Crystal	Symmetry	System	Method	Result
YScTaNbO8	P2	uniaxial [001] strain of -1.2%	r²SCAN	distance from O to its farthest first-shell neighbor 2.480 angstrom; ⟨ε_⊥⟩ 0.358 %
TiVO4	P21/c	biaxial ε_∥ = -1%, (001) plane	r²SCAN	distance from O to its farthest first-shell neighbor 1.972 angstrom; out-of-plane strain normal to (001) 0.827 %
theta-Al2O3	-	uniaxial [010] strain of -0.8%	LDA	distance from O to its farthest first-shell neighbor 1.973 angstrom; ⟨ε_⊥⟩ 0.185 %
GeSiO4	Cmmm	uniaxial [100] strain of +2.4%	PBE	distance from O to its farthest first-shell neighbor 1.969 angstrom; ⟨ε_⊥⟩ -0.240 %
SnGeO4	Cmmm	biaxial ε_∥ = -3%, (010) plane	PBE	distance from O to its farthest first-shell neighbor 2.117 angstrom; out-of-plane strain normal to (010) 0.766 %
Sc2PbZrO6	Pmn21	+4.5% uniaxial strain along [100]	PBE	distance from O to its farthest first-shell neighbor 2.369 angstrom; ⟨ε_⊥⟩ -1.145 %
CaCuV4O12	P-1	biaxial ε_∥ = +0.75%, (001) plane	PBE	distance from O to its farthest first-shell neighbor 2.325 angstrom; out-of-plane strain normal to (001) -0.323 %
BaLa2ZrO6	P21/c	uniaxial [010] strain of -1%	PBEsol	distance from O to its farthest first-shell neighbor 2.547 angstrom; ⟨ε_⊥⟩ 0.484 %
Ta2O5	Pmmn	biaxial ε_∥ = -1%, (001) plane	PBE	distance from O to its farthest first-shell neighbor 2.200 angstrom; out-of-plane strain normal to (001) 0.627 %
α-V2O5	Pmmn	biaxial ε_∥ = +1%, (100) plane	PBEsol	distance from O to its farthest first-shell neighbor 2.044 angstrom; out-of-plane strain normal to (100) -0.584 %
V3CrO8	C2/m	biaxial ε_∥ = +1.5%, (100) plane	PBE	distance from O to its farthest first-shell neighbor 1.967 angstrom; out-of-plane strain normal to (100) -1.809 %
Sr2HfTiO6	Amm2	biaxial ε_∥ = +0.75%, (001) plane	r²SCAN	distance from O to its farthest first-shell neighbor 2.083 angstrom; out-of-plane strain normal to (001) -0.527 %
KLaHfTiO6	Pmm2	+2.4% biaxial strain in the (100) plane	PBEsol	distance from O to its farthest first-shell neighbor 2.195 angstrom; out-of-plane strain normal to (100) -1.304 %
TaWO5	Amm2	biaxial ε_∥ = +4.5%, (100) plane	PBEsol	distance from O to its farthest first-shell neighbor 2.131 angstrom; out-of-plane strain normal to (100) -1.131 %
Hf2ZrTiO8	Pm	biaxial ε_∥ = -1.6%, (001) plane	PBEsol	distance from O to its farthest first-shell neighbor 2.425 angstrom; out-of-plane strain normal to (001) 1.400 %
Pb3HfTi2O9	Cmmm	at 6 GPa	r²SCAN	distance from O to its farthest first-shell neighbor 2.052 angstrom; dilatation ΔV/V -3.076 %